Relaxed structures from a DFT study of the reaction Co(CO)3(NO) → Co(CO)2(NO)* + CO (neutral ligand's displacement) on β-Si3N4(0001) with 6.0 NH2 and 6.0 NH per nm²

They can include metastable forms and reference structures, such as a clean host or a free molecule. Learned potentials proposed many of the starting structures, and made any amorphous part.

A slab (C2CoH45N70O3Si45, net moment 2 μB), relaxed in r2SCAN+rVV10 with the first 60 atoms held:
166
Lattice="13.1581 0 0 -6.5791 11.3953 0 0 0 27.5" pbc="T T F"
H 10.907 0.976 6
H 6.859 1.361 6
H 1.971 1.461 6
H 4.328 4.775 6
H 0.28 5.159 6
H 8.55 5.26 6
H -2.251 8.573 6
H 6.859 8.958 6
H 1.971 9.058 6
H 4.546 1.866 6.36
H -0.657 2.727 6.36
H 9.269 3.005 6.359
H -2.033 5.664 6.36
H 5.922 6.525 6.36
H 2.689 6.803 6.359
H 4.546 9.463 6.36
H -0.657 10.323 6.36
H -3.89 10.602 6.359
N 8.772 0 7.197
Si 10.487 0.212 7.197
Si 7.731 1.379 7.197
Si 1.52 2.207 7.197
N -0.203 2.392 7.197
N 4.609 2.426 7.197
N 8.752 2.779 7.197
N 2.193 3.798 7.197
Si 3.908 4.011 7.197
Si 1.152 5.177 7.197
Si 8.099 6.006 7.197
N -1.97 6.225 7.197
N 6.376 6.191 7.197
N 2.173 6.577 7.197
N -4.386 7.597 7.197
Si -2.672 7.809 7.197
Si 7.731 8.975 7.197
Si 1.52 9.804 7.197
N -0.203 9.989 7.197
N 4.609 10.023 7.197
N -4.406 10.375 7.197
N 4.386 0 8.649
N 10.985 1.02 8.649
N 1.97 1.372 8.649
N 6.783 1.406 8.649
Si 5.059 1.591 8.649
Si -1.152 2.42 8.649
Si 9.251 3.586 8.649
N -2.193 3.799 8.649
N 4.406 4.818 8.649
N 0.203 5.205 8.649
N 8.549 5.171 8.649
Si -1.52 5.389 8.649
Si 5.427 6.218 8.649
Si 2.672 7.384 8.649
N 4.386 7.597 8.649
N -2.173 8.617 8.649
N 1.97 8.969 8.649
N 6.782 9.003 8.649
Si 5.059 9.188 8.649
Si -1.152 10.017 8.649
Si -3.908 11.183 8.649
N 8.77 0.001 10.125
Si 10.49 0.205 10.102
Si 7.738 1.392 10.102
Si 1.506 2.206 10.103
N -0.219 2.39 10.095
N 4.617 2.41 10.095
N 8.758 2.794 10.094
N 2.193 3.797 10.13
Si 3.914 3.996 10.101
Si 1.158 5.186 10.101
Si 8.087 6.006 10.102
N -1.961 6.212 10.094
N 6.362 6.19 10.094
N 2.179 6.589 10.09
N -4.383 7.596 10.129
Si -2.662 7.798 10.104
Si 7.741 8.984 10.103
Si 1.506 9.807 10.095
N -0.219 9.986 10.099
N 4.615 10.011 10.1
N -4.397 10.388 10.096
Si 2.672 7.397 11.544
N 1.962 8.977 11.546
N 10.973 1.014 11.553
N 1.955 1.374 11.555
N 6.797 1.418 11.556
Si 5.078 1.585 11.557
Si -1.166 2.409 11.555
Si 9.246 3.603 11.557
N -2.193 3.801 11.648
N 4.411 4.798 11.554
N 0.213 5.217 11.553
N 8.529 5.175 11.556
Si -1.506 5.387 11.557
Si 5.417 6.201 11.554
N 4.39 7.594 11.648
N -2.166 8.598 11.562
N 6.801 9.002 11.56
Si 5.082 9.181 11.554
Si -1.157 10 11.567
Si -3.908 11.198 11.557
N -2.187 11.391 11.657
N -0.157 2.415 12.935
N 4.561 2.452 12.935
N 8.751 2.732 12.94
N 6.422 6.211 12.937
N -2.016 6.252 12.94
N 2.19 6.5 12.919
N 4.586 10.069 12.927
N -4.409 10.326 12.94
Si 10.489 0.239 13.031
Si 7.721 1.372 13.024
Si 1.538 2.203 13.021
Si 3.896 4.022 13.018
Si 1.14 5.15 13.015
Si 8.117 6 13.024
Si -2.683 7.823 13.028
Si 7.733 8.959 13.022
Si 1.548 9.834 12.996
N -0.146 10.005 12.958
N 8.783 0.011 13.175
N 2.191 3.793 13.179
N 8.768 7.59 13.179
H 4.145 1.82 13.619
H 9.499 2.703 13.631
H -0.5 3.083 13.624
H -2.422 5.617 13.626
H 2.958 6.415 13.587
H 6.034 6.824 13.649
H -3.653 10.277 13.625
H -0.476 10.7 13.632
H 4.808 9.579 13.784
H 1.614 7.947 14.261
H 3.027 8.683 14.298
N 10.937 1.108 14.44
N 6.71 1.293 14.414
N 2.105 1.382 14.428
N 4.326 4.932 14.423
N 0.15 5.103 14.427
N 8.674 5.178 14.434
N -2.259 8.735 14.428
N 2.03 8.87 14.396
H 6.027 2.028 14.523
N 6.751 8.95 14.459
H 1.825 0.426 14.58
H 11.902 1.353 14.594
H 8.359 4.235 14.601
H 5.305 5.096 14.605
H -0.523 5.843 14.566
H -1.287 8.963 14.571
H 6.444 9.848 14.811
H 7.145 8.421 15.226
H 10.444 0.897 15.294
H 7.189 1.108 15.283
H 2.081 1.92 15.283
H 3.84 4.668 15.269
H 0.64 4.888 15.284
H 8.686 5.724 15.284
H -2.686 8.426 15.29
Co 2.092 9.123 16.495
N 3.621 8.242 16.572
C 2.063 10.876 16.711
O 8.65 0.611 16.943
C 0.485 8.455 16.892
O -0.541 8.044 17.209
O 4.493 7.856 17.274

A slab (C2CoH45N70O3Si45), relaxed in r2SCAN+rVV10 with the first 60 atoms held:
166
Lattice="13.1581 0 0 -6.5791 11.3953 0 0 0 27.5" pbc="T T F"
H 10.907 0.976 6
H 6.859 1.361 6
H 1.971 1.461 6
H 4.328 4.775 6
H 0.28 5.159 6
H 8.55 5.26 6
H -2.251 8.573 6
H 6.859 8.958 6
H 1.971 9.058 6
H 4.546 1.866 6.36
H -0.657 2.727 6.36
H 9.269 3.005 6.359
H -2.033 5.664 6.36
H 5.922 6.525 6.36
H 2.689 6.803 6.359
H 4.546 9.463 6.36
H -0.657 10.323 6.36
H -3.89 10.602 6.359
N 8.772 0 7.197
Si 10.487 0.212 7.197
Si 7.731 1.379 7.197
Si 1.52 2.207 7.197
N -0.203 2.392 7.197
N 4.609 2.426 7.197
N 8.752 2.779 7.197
N 2.193 3.798 7.197
Si 3.908 4.011 7.197
Si 1.152 5.177 7.197
Si 8.099 6.006 7.197
N -1.97 6.225 7.197
N 6.376 6.191 7.197
N 2.173 6.577 7.197
N -4.386 7.597 7.197
Si -2.672 7.809 7.197
Si 7.731 8.975 7.197
Si 1.52 9.804 7.197
N -0.203 9.989 7.197
N 4.609 10.023 7.197
N -4.406 10.375 7.197
N 4.386 0 8.649
N 10.985 1.02 8.649
N 1.97 1.372 8.649
N 6.783 1.406 8.649
Si 5.059 1.591 8.649
Si -1.152 2.42 8.649
Si 9.251 3.586 8.649
N -2.193 3.799 8.649
N 4.406 4.818 8.649
N 0.203 5.205 8.649
N 8.549 5.171 8.649
Si -1.52 5.389 8.649
Si 5.427 6.218 8.649
Si 2.672 7.384 8.649
N 4.386 7.597 8.649
N -2.173 8.617 8.649
N 1.97 8.969 8.649
N 6.782 9.003 8.649
Si 5.059 9.188 8.649
Si -1.152 10.017 8.649
Si -3.908 11.183 8.649
N 8.77 0 10.125
Si 10.49 0.206 10.103
Si 7.738 1.392 10.102
Si 1.505 2.207 10.103
N -0.22 2.391 10.095
N 4.619 2.411 10.096
N 8.76 2.794 10.095
N 2.193 3.798 10.129
Si 3.914 3.996 10.101
Si 1.158 5.187 10.102
Si 8.087 6.006 10.102
N -1.961 6.212 10.094
N 6.362 6.189 10.094
N 2.181 6.59 10.092
N -4.384 7.596 10.127
Si -2.664 7.797 10.102
Si 7.741 8.985 10.102
Si 1.506 9.807 10.095
N -0.219 9.985 10.097
N 4.613 10.011 10.1
N -4.399 10.389 10.096
Si 2.673 7.398 11.548
N 1.961 8.976 11.549
N 10.974 1.013 11.554
N 1.955 1.378 11.556
N 6.8 1.418 11.557
Si 5.082 1.587 11.56
Si -1.165 2.409 11.557
Si 9.247 3.603 11.557
N -2.192 3.801 11.649
N 4.409 4.8 11.554
N 0.217 5.222 11.557
N 8.53 5.176 11.556
Si -1.504 5.387 11.557
Si 5.418 6.2 11.552
N 4.391 7.592 11.645
N -2.172 8.598 11.558
N 6.799 9.004 11.559
Si 5.079 9.18 11.552
Si -1.164 10 11.56
Si -3.909 11.202 11.556
N -2.189 11.394 11.653
N -0.155 2.418 12.936
N 4.575 2.456 12.941
N 8.749 2.733 12.939
N 6.422 6.21 12.936
N -2.015 6.254 12.937
N 2.19 6.515 12.935
N -0.155 10.002 12.945
N 4.58 10.063 12.927
N -4.408 10.329 12.939
Si 10.487 0.237 13.03
Si 7.723 1.372 13.029
Si 1.54 2.208 13.024
Si 3.9 4.02 13.019
Si 1.142 5.156 13.021
Si 8.118 6.001 13.023
Si -2.683 7.823 13.026
Si 7.735 8.961 13.017
Si 1.536 9.837 12.992
N 8.782 0.007 13.167
N 2.195 3.799 13.177
N 8.766 7.592 13.179
H 4.179 1.824 13.636
H 9.492 2.708 13.636
H -0.5 3.084 13.627
H -2.411 5.619 13.63
H 2.973 6.41 13.584
H 6.035 6.821 13.649
H -3.649 10.281 13.62
H -0.502 10.666 13.637
H 4.82 9.574 13.779
H 1.662 7.934 14.248
N 10.934 1.101 14.443
N 6.742 1.28 14.432
N 2.111 1.39 14.429
N 4.329 4.934 14.426
N 0.152 5.106 14.432
N 8.672 5.18 14.433
N -2.263 8.728 14.426
N 1.946 8.898 14.438
H 2.956 8.841 14.533
N 6.754 8.961 14.462
H 1.839 0.431 14.584
H 11.901 1.346 14.587
H 6.081 2.01 14.644
H 8.36 4.237 14.605
H 5.312 5.077 14.603
H -0.511 5.855 14.571
H -1.291 8.921 14.619
H 6.471 9.873 14.8
H 7.191 8.463 15.226
H 10.472 0.845 15.304
H 7.174 0.89 15.257
H 2.097 1.926 15.285
H 3.849 4.646 15.268
H 0.644 4.896 15.29
H 8.702 5.726 15.282
H -2.758 8.489 15.273
Co 1.235 9.443 16.293
N -0.224 10.146 16.469
O -1.212 10.651 16.832
C 2.562 10.403 16.912
C 1.392 7.883 17.093
O 3.381 11.052 17.399
O 1.463 6.896 17.68

A slab (C2CoH45N70O3Si45, net moment 2 μB), relaxed in r2SCAN+rVV10 with the first 60 atoms held:
166
Lattice="13.1581 0 0 -6.5791 11.3953 0 0 0 27.5" pbc="T T F"
H 10.907 0.976 6
H 6.859 1.361 6
H 1.971 1.461 6
H 4.328 4.775 6
H 0.28 5.159 6
H 8.55 5.26 6
H -2.251 8.573 6
H 6.859 8.958 6
H 1.971 9.058 6
H 4.546 1.866 6.36
H -0.657 2.727 6.36
H 9.269 3.005 6.359
H -2.033 5.664 6.36
H 5.922 6.525 6.36
H 2.689 6.803 6.359
H 4.546 9.463 6.36
H -0.657 10.323 6.36
H -3.89 10.602 6.359
N 8.772 0 7.197
Si 10.487 0.212 7.197
Si 7.731 1.379 7.197
Si 1.52 2.207 7.197
N -0.203 2.392 7.197
N 4.609 2.426 7.197
N 8.752 2.779 7.197
N 2.193 3.798 7.197
Si 3.908 4.011 7.197
Si 1.152 5.177 7.197
Si 8.099 6.006 7.197
N -1.97 6.225 7.197
N 6.376 6.191 7.197
N 2.173 6.577 7.197
N -4.386 7.597 7.197
Si -2.672 7.809 7.197
Si 7.731 8.975 7.197
Si 1.52 9.804 7.197
N -0.203 9.989 7.197
N 4.609 10.023 7.197
N -4.406 10.375 7.197
N 4.386 0 8.649
N 10.985 1.02 8.649
N 1.97 1.372 8.649
N 6.783 1.406 8.649
Si 5.059 1.591 8.649
Si -1.152 2.42 8.649
Si 9.251 3.586 8.649
N -2.193 3.799 8.649
N 4.406 4.818 8.649
N 0.203 5.205 8.649
N 8.549 5.171 8.649
Si -1.52 5.389 8.649
Si 5.427 6.218 8.649
Si 2.672 7.384 8.649
N 4.386 7.597 8.649
N -2.173 8.617 8.649
N 1.97 8.969 8.649
N 6.782 9.003 8.649
Si 5.059 9.188 8.649
Si -1.152 10.017 8.649
Si -3.908 11.183 8.649
N 8.77 0 10.125
Si 10.49 0.206 10.102
Si 7.738 1.393 10.103
Si 1.505 2.207 10.103
N -0.22 2.391 10.095
N 4.619 2.411 10.096
N 8.76 2.794 10.094
N 2.192 3.798 10.129
Si 3.914 3.996 10.101
Si 1.158 5.186 10.102
Si 8.088 6.007 10.102
N -1.961 6.212 10.094
N 6.362 6.189 10.093
N 2.18 6.589 10.091
N -4.384 7.597 10.128
Si -2.663 7.797 10.104
Si 7.741 8.985 10.102
Si 1.505 9.807 10.094
N -0.22 9.985 10.098
N 4.613 10.011 10.1
N -4.398 10.389 10.096
Si 2.673 7.397 11.546
N 1.96 8.975 11.547
N 10.973 1.014 11.553
N 1.955 1.377 11.556
N 6.801 1.419 11.558
Si 5.082 1.587 11.56
Si -1.165 2.409 11.557
Si 9.247 3.603 11.556
N -2.192 3.801 11.648
N 4.408 4.8 11.554
N 0.216 5.222 11.556
N 8.531 5.176 11.555
Si -1.505 5.387 11.557
Si 5.418 6.2 11.551
N 4.39 7.592 11.645
N -2.168 8.597 11.561
N 6.799 9.003 11.56
Si 5.079 9.18 11.553
Si -1.163 10 11.563
Si -3.909 11.202 11.556
N -2.188 11.394 11.654
N -0.156 2.415 12.936
N 4.572 2.456 12.939
N 8.75 2.735 12.939
N 6.422 6.21 12.935
N -2.015 6.253 12.938
N 2.19 6.512 12.932
N 4.579 10.063 12.928
N -4.409 10.329 12.939
Si 10.488 0.237 13.029
Si 7.723 1.374 13.031
Si 1.539 2.206 13.024
Si 3.898 4.02 13.018
Si 1.141 5.154 13.02
Si 8.118 6 13.024
Si -2.682 7.823 13.03
Si 7.735 8.961 13.018
Si 1.54 9.838 12.988
N -0.153 10.006 12.951
N 8.782 0.008 13.168
N 2.193 3.798 13.177
N 8.767 7.591 13.179
H 4.172 1.824 13.632
H 9.489 2.715 13.638
H -0.503 3.077 13.629
H -2.412 5.618 13.629
H 2.974 6.404 13.58
H -3.648 10.277 13.618
H -0.486 10.697 13.625
H 6.032 6.816 13.651
H 4.849 9.589 13.781
H 1.669 7.925 14.226
N 10.932 1.1 14.444
N 6.739 1.287 14.427
N 2.111 1.389 14.429
N 4.327 4.934 14.425
N 0.152 5.107 14.431
N 8.671 5.18 14.434
N -2.267 8.732 14.423
N 1.969 8.886 14.42
H 2.982 8.806 14.47
N 6.755 8.963 14.463
H 1.847 0.429 14.586
H 11.9 1.335 14.6
H 6.061 2.003 14.628
H 8.353 4.239 14.611
H 5.312 5.073 14.603
H -0.518 5.85 14.57
H -1.317 9.012 14.601
H 6.492 9.876 14.815
H 7.179 8.445 15.222
H 10.46 0.842 15.299
H 7.127 0.867 15.261
H 2.107 1.925 15.285
H 3.849 4.644 15.267
H 0.638 4.888 15.29
H 8.709 5.729 15.281
H -2.762 8.546 15.282
Co 1.424 9.363 16.328
O -1.138 10.411 16.726
N 0.053 10.447 16.654
C 2.863 10.206 16.999
C 1.508 7.852 17.254
O 3.839 10.663 17.402
O 1.507 6.896 17.893

A slab (C2CoH45N70O3Si45), relaxed in r2SCAN+rVV10 with the first 60 atoms held:
166
Lattice="13.1581 0 0 -6.5791 11.3953 0 0 0 27.5" pbc="T T F"
H 10.907 0.976 6
H 6.859 1.361 6
H 1.971 1.461 6
H 4.328 4.775 6
H 0.28 5.159 6
H 8.55 5.26 6
H -2.251 8.573 6
H 6.859 8.958 6
H 1.971 9.058 6
H 4.546 1.866 6.36
H -0.657 2.727 6.36
H 9.268 3.005 6.359
H -2.033 5.664 6.36
H 5.922 6.525 6.36
H 2.69 6.803 6.359
H 4.546 9.463 6.36
H -0.657 10.323 6.36
H -3.89 10.602 6.359
N 8.772 0 7.197
Si 10.487 0.212 7.197
Si 7.731 1.378 7.197
Si 1.52 2.207 7.197
N -0.203 2.392 7.197
N 4.609 2.426 7.197
N 8.752 2.779 7.197
N 2.193 3.798 7.197
Si 3.908 4.011 7.197
Si 1.152 5.177 7.197
Si 8.099 6.006 7.197
N -1.97 6.225 7.197
N 6.376 6.19 7.197
N 2.173 6.577 7.197
N -4.386 7.597 7.197
Si -2.672 7.809 7.197
Si 7.731 8.975 7.197
Si 1.52 9.804 7.197
N -0.203 9.989 7.197
N 4.609 10.023 7.197
N -4.406 10.375 7.197
N 4.386 0 8.649
N 10.985 1.02 8.649
N 1.97 1.372 8.649
N 6.782 1.406 8.649
Si 5.059 1.591 8.649
Si -1.152 2.42 8.649
Si 9.251 3.586 8.649
N -2.193 3.798 8.649
N 4.406 4.818 8.649
N 0.203 5.205 8.649
N 8.549 5.171 8.649
Si -1.52 5.39 8.649
Si 5.427 6.218 8.649
Si 2.672 7.384 8.649
N 4.386 7.597 8.649
N -2.173 8.617 8.649
N 1.97 8.969 8.649
N 6.782 9.003 8.649
Si 5.059 9.188 8.649
Si -1.152 10.017 8.649
Si -3.908 11.183 8.649
N 8.77 0 10.125
Si 10.49 0.206 10.103
Si 7.738 1.392 10.103
Si 1.505 2.207 10.103
N -0.22 2.391 10.095
N 4.619 2.411 10.097
N 8.76 2.794 10.095
N 2.192 3.798 10.129
Si 3.913 3.996 10.101
Si 1.158 5.187 10.102
Si 8.087 6.006 10.102
N -1.961 6.212 10.095
N 6.362 6.189 10.094
N 2.181 6.59 10.093
N -4.384 7.597 10.128
Si -2.664 7.797 10.103
Si 7.74 8.985 10.102
Si 1.506 9.807 10.096
N -0.219 9.985 10.098
N 4.613 10.011 10.1
N -4.399 10.389 10.096
Si 2.673 7.398 11.548
N 1.961 8.976 11.55
N 10.974 1.013 11.555
N 1.955 1.378 11.557
N 6.8 1.418 11.558
Si 5.082 1.587 11.561
Si -1.165 2.409 11.557
Si 9.247 3.603 11.557
N -2.192 3.801 11.649
N 4.408 4.8 11.555
N 0.216 5.222 11.557
N 8.53 5.176 11.556
Si -1.504 5.387 11.557
Si 5.417 6.2 11.552
N 4.39 7.592 11.646
N -2.172 8.598 11.559
N 6.799 9.004 11.559
Si 5.079 9.18 11.552
Si -1.164 10.001 11.561
Si -3.909 11.202 11.556
N -2.189 11.394 11.653
N -0.155 2.419 12.936
N 4.575 2.456 12.941
N 8.749 2.733 12.94
N 6.422 6.21 12.936
N -2.015 6.253 12.938
N 2.19 6.515 12.935
N -0.155 10.002 12.945
N 4.579 10.063 12.927
N -4.408 10.329 12.939
Si 10.487 0.237 13.031
Si 7.722 1.372 13.029
Si 1.54 2.208 13.024
Si 3.9 4.021 13.019
Si 1.142 5.157 13.021
Si 8.118 6.001 13.024
Si -2.684 7.823 13.026
Si 7.734 8.961 13.017
Si 1.536 9.837 12.992
N 8.782 0.007 13.168
N 2.195 3.799 13.178
N 8.766 7.592 13.179
H 4.179 1.825 13.636
H 9.492 2.708 13.636
H -0.499 3.085 13.627
H -2.411 5.619 13.63
H 2.972 6.412 13.585
H 6.035 6.822 13.649
H -3.649 10.281 13.621
H -0.502 10.666 13.638
H 4.816 9.573 13.78
H 1.652 7.937 14.254
N 10.935 1.101 14.442
N 6.741 1.28 14.432
N 2.11 1.389 14.429
N 4.329 4.934 14.426
N 0.152 5.106 14.432
N 8.672 5.181 14.434
N -2.263 8.728 14.425
N 1.943 8.899 14.44
H 2.952 8.836 14.536
N 6.753 8.961 14.462
H 1.839 0.431 14.584
H 11.903 1.349 14.583
H 6.08 2.01 14.644
H 8.359 4.237 14.607
H 5.312 5.077 14.603
H -0.511 5.855 14.572
H -1.291 8.922 14.617
H 6.468 9.873 14.798
H 7.193 8.465 15.227
H 10.475 0.85 15.305
H 7.172 0.889 15.258
H 2.096 1.925 15.285
H 3.85 4.645 15.269
H 0.643 4.894 15.29
H 8.703 5.727 15.282
H -2.756 8.489 15.274
Co 1.237 9.454 16.295
N -0.23 10.14 16.47
O -1.219 10.644 16.832
C 2.549 10.442 16.9
C 1.424 7.909 17.117
O 3.354 11.112 17.383
O 1.517 6.934 17.72

A slab (C2CoH45N70O3Si45, net moment 2 μB), relaxed in r2SCAN+rVV10 with the first 60 atoms held:
166
Lattice="13.1581 0 0 -6.5791 11.3953 0 0 0 27.5" pbc="T T F"
H 10.907 0.976 6
H 6.859 1.361 6
H 1.971 1.461 6
H 4.328 4.775 6
H 0.28 5.159 6
H 8.55 5.26 6
H -2.251 8.573 6
H 6.859 8.958 6
H 1.971 9.058 6
H 4.546 1.866 6.36
H -0.657 2.727 6.36
H 9.268 3.005 6.359
H -2.033 5.664 6.36
H 5.922 6.525 6.36
H 2.69 6.803 6.359
H 4.546 9.463 6.36
H -0.657 10.323 6.36
H -3.89 10.602 6.359
N 8.772 0 7.197
Si 10.487 0.212 7.197
Si 7.731 1.378 7.197
Si 1.52 2.207 7.197
N -0.203 2.392 7.197
N 4.609 2.426 7.197
N 8.752 2.779 7.197
N 2.193 3.798 7.197
Si 3.908 4.011 7.197
Si 1.152 5.177 7.197
Si 8.099 6.006 7.197
N -1.97 6.225 7.197
N 6.376 6.19 7.197
N 2.173 6.577 7.197
N -4.386 7.597 7.197
Si -2.672 7.809 7.197
Si 7.731 8.975 7.197
Si 1.52 9.804 7.197
N -0.203 9.989 7.197
N 4.609 10.023 7.197
N -4.406 10.375 7.197
N 4.386 0 8.649
N 10.985 1.02 8.649
N 1.97 1.372 8.649
N 6.782 1.406 8.649
Si 5.059 1.591 8.649
Si -1.152 2.42 8.649
Si 9.251 3.586 8.649
N -2.193 3.798 8.649
N 4.406 4.818 8.649
N 0.203 5.205 8.649
N 8.549 5.171 8.649
Si -1.52 5.39 8.649
Si 5.427 6.218 8.649
Si 2.672 7.384 8.649
N 4.386 7.597 8.649
N -2.173 8.617 8.649
N 1.97 8.969 8.649
N 6.782 9.003 8.649
Si 5.059 9.188 8.649
Si -1.152 10.017 8.649
Si -3.908 11.183 8.649
N 8.77 0 10.125
Si 10.489 0.206 10.102
Si 7.738 1.393 10.103
Si 1.505 2.207 10.103
N -0.22 2.391 10.095
N 4.619 2.411 10.097
N 8.759 2.794 10.095
N 2.192 3.798 10.129
Si 3.913 3.995 10.101
Si 1.158 5.186 10.102
Si 8.088 6.007 10.102
N -1.961 6.212 10.095
N 6.362 6.189 10.094
N 2.18 6.589 10.092
N -4.384 7.597 10.128
Si -2.663 7.798 10.104
Si 7.74 8.985 10.103
Si 1.505 9.807 10.094
N -0.22 9.985 10.099
N 4.613 10.011 10.1
N -4.398 10.389 10.096
Si 2.673 7.397 11.546
N 1.961 8.975 11.547
N 10.973 1.015 11.553
N 1.955 1.377 11.556
N 6.801 1.419 11.558
Si 5.082 1.587 11.561
Si -1.165 2.409 11.557
Si 9.247 3.603 11.557
N -2.192 3.801 11.649
N 4.408 4.8 11.554
N 0.215 5.222 11.556
N 8.53 5.176 11.556
Si -1.505 5.388 11.558
Si 5.418 6.2 11.552
N 4.39 7.592 11.646
N -2.168 8.597 11.561
N 6.798 9.003 11.56
Si 5.079 9.18 11.553
Si -1.163 10 11.564
Si -3.909 11.202 11.557
N -2.188 11.393 11.655
N -0.156 2.415 12.936
N 4.572 2.456 12.939
N 8.748 2.735 12.94
N 6.422 6.21 12.936
N -2.015 6.253 12.939
N 2.189 6.512 12.933
N 4.579 10.063 12.929
N -4.409 10.33 12.94
Si 10.488 0.238 13.029
Si 7.722 1.374 13.031
Si 1.54 2.206 13.024
Si 3.898 4.02 13.018
Si 1.141 5.154 13.02
Si 8.118 6.001 13.024
Si -2.683 7.824 13.03
Si 7.735 8.961 13.018
Si 1.541 9.838 12.988
N -0.152 10.006 12.952
N 8.783 0.008 13.168
N 2.193 3.798 13.177
N 8.767 7.591 13.179
H 4.172 1.824 13.633
H 9.489 2.714 13.638
H -0.502 3.078 13.629
H -2.414 5.618 13.629
H 2.972 6.406 13.581
H -3.649 10.276 13.618
H -0.486 10.697 13.626
H 6.031 6.815 13.651
H 4.852 9.591 13.781
H 1.663 7.928 14.233
N 10.933 1.103 14.442
N 6.739 1.284 14.428
N 2.111 1.39 14.429
N 4.327 4.935 14.425
N 0.151 5.106 14.431
N 8.671 5.181 14.435
N -2.268 8.733 14.423
N 1.972 8.887 14.421
H 2.985 8.798 14.462
N 6.755 8.964 14.464
H 1.847 0.43 14.586
H 11.901 1.339 14.596
H 6.061 1.999 14.631
H 8.354 4.239 14.611
H 5.311 5.073 14.604
H -0.519 5.848 14.57
H -1.317 9.011 14.6
H 6.494 9.877 14.816
H 7.177 8.444 15.222
H 10.463 0.848 15.298
H 7.127 0.862 15.261
H 2.105 1.925 15.285
H 3.848 4.645 15.267
H 0.637 4.885 15.289
H 8.709 5.73 15.281
H -2.761 8.545 15.282
Co 1.454 9.372 16.334
N 0.062 10.427 16.663
O -1.127 10.37 16.75
C 2.874 10.258 16.99
C 1.596 7.873 17.27
O 3.832 10.748 17.395
O 1.636 6.921 17.916

A slab (C2CoH45N70O3Si45), relaxed in r2SCAN+rVV10 with the first 60 atoms held:
166
Lattice="13.1581 0 0 -6.5791 11.3953 0 0 0 27.5" pbc="T T F"
H 10.907 0.976 6
H 6.859 1.361 6
H 1.971 1.461 6
H 4.328 4.775 6
H 0.28 5.159 6
H 8.55 5.26 6
H -2.251 8.573 6
H 6.859 8.958 6
H 1.971 9.058 6
H 4.546 1.866 6.36
H -0.657 2.727 6.36
H 9.269 3.005 6.359
H -2.033 5.664 6.36
H 5.922 6.525 6.36
H 2.689 6.803 6.359
H 4.546 9.463 6.36
H -0.657 10.323 6.36
H -3.89 10.602 6.359
N 8.772 0 7.197
Si 10.487 0.212 7.197
Si 7.731 1.379 7.197
Si 1.52 2.207 7.197
N -0.203 2.392 7.197
N 4.609 2.426 7.197
N 8.752 2.779 7.197
N 2.193 3.798 7.197
Si 3.908 4.011 7.197
Si 1.152 5.177 7.197
Si 8.099 6.006 7.197
N -1.97 6.225 7.197
N 6.376 6.191 7.197
N 2.173 6.577 7.197
N -4.386 7.597 7.197
Si -2.672 7.809 7.197
Si 7.731 8.975 7.197
Si 1.52 9.804 7.197
N -0.203 9.989 7.197
N 4.609 10.023 7.197
N -4.406 10.375 7.197
N 4.386 0 8.649
N 10.985 1.02 8.649
N 1.97 1.372 8.649
N 6.783 1.406 8.649
Si 5.059 1.591 8.649
Si -1.152 2.42 8.649
Si 9.251 3.586 8.649
N -2.193 3.799 8.649
N 4.406 4.818 8.649
N 0.203 5.205 8.649
N 8.549 5.171 8.649
Si -1.52 5.389 8.649
Si 5.427 6.218 8.649
Si 2.672 7.384 8.649
N 4.386 7.597 8.649
N -2.173 8.617 8.649
N 1.97 8.969 8.649
N 6.782 9.003 8.649
Si 5.059 9.188 8.649
Si -1.152 10.017 8.649
Si -3.908 11.183 8.649
N 8.77 0 10.125
Si 10.49 0.206 10.103
Si 7.738 1.392 10.102
Si 1.505 2.207 10.103
N -0.22 2.391 10.095
N 4.619 2.411 10.096
N 8.76 2.794 10.094
N 2.193 3.798 10.129
Si 3.914 3.996 10.101
Si 1.158 5.187 10.102
Si 8.087 6.006 10.102
N -1.961 6.212 10.094
N 6.362 6.189 10.094
N 2.181 6.59 10.092
N -4.384 7.596 10.127
Si -2.664 7.797 10.102
Si 7.741 8.985 10.102
Si 1.506 9.807 10.095
N -0.219 9.985 10.097
N 4.614 10.011 10.099
N -4.398 10.389 10.096
Si 2.673 7.398 11.548
N 1.96 8.976 11.55
N 10.975 1.013 11.555
N 1.955 1.378 11.556
N 6.8 1.418 11.557
Si 5.081 1.587 11.56
Si -1.165 2.409 11.557
Si 9.247 3.603 11.557
N -2.192 3.801 11.648
N 4.409 4.8 11.554
N 0.217 5.222 11.557
N 8.53 5.176 11.556
Si -1.504 5.387 11.557
Si 5.418 6.2 11.552
N 4.39 7.593 11.646
N -2.172 8.598 11.558
N 6.799 9.004 11.558
Si 5.079 9.18 11.552
Si -1.165 10.001 11.56
Si -3.909 11.202 11.556
N 4.39 -0.001 11.652
N -0.155 2.418 12.936
N 4.574 2.456 12.94
N 8.75 2.733 12.939
N 6.422 6.211 12.936
N -2.015 6.253 12.937
N 2.19 6.515 12.935
N -0.155 10.003 12.944
N 4.58 10.064 12.927
N -4.407 10.329 12.939
Si 10.487 0.237 13.03
Si 7.723 1.372 13.029
Si 1.54 2.207 13.024
Si 3.9 4.021 13.019
Si 1.142 5.156 13.021
Si 8.118 6.001 13.023
Si -2.683 7.823 13.026
Si 7.734 8.961 13.017
Si 1.535 9.836 12.992
N 8.781 0.006 13.168
N 2.195 3.799 13.177
N 8.766 7.592 13.179
H 4.178 1.824 13.635
H 9.493 2.707 13.636
H -0.5 3.084 13.627
H -2.412 5.619 13.629
H 2.972 6.411 13.584
H 6.038 6.827 13.647
H -3.649 10.281 13.62
H -0.502 10.667 13.637
H 4.8 9.566 13.779
H 1.647 7.935 14.251
N 10.933 1.101 14.443
N 6.741 1.282 14.431
N 2.11 1.389 14.429
N 4.329 4.935 14.425
N 0.152 5.106 14.431
N 8.673 5.18 14.433
N -2.262 8.727 14.426
N 1.94 8.897 14.439
H 2.949 8.831 14.537
N 6.752 8.958 14.46
H 1.837 0.431 14.584
H 11.901 1.346 14.587
H 6.08 2.011 14.642
H 8.36 4.236 14.603
H 5.313 5.081 14.6
H -0.513 5.854 14.57
H -1.29 8.921 14.618
H 6.454 9.868 14.79
H 7.2 8.475 15.229
H 10.471 0.846 15.304
H 7.173 0.893 15.258
H 2.097 1.926 15.284
H 3.853 4.644 15.269
H 0.643 4.896 15.29
H 8.698 5.725 15.282
H -2.755 8.486 15.274
Co 1.234 9.448 16.295
N -0.222 10.158 16.467
O -1.206 10.674 16.824
C 2.567 10.403 16.909
C 1.386 7.894 17.105
O 3.39 11.05 17.393
O 1.455 6.912 17.7
